DFT results

Crystal & Symmetry & System & Theory & Shortest distance between the two I atoms [Å] \\
\hline
triclinic Rb4Sn2Te9I & P1, #1 & pair in the far arrangement & DFT-r2SCAN & 4.312 \\
triclinic Te3Se8IO3 & P1, #1 & middle dopant–dopant configuration & DFT-PBEsol & 5.257 \\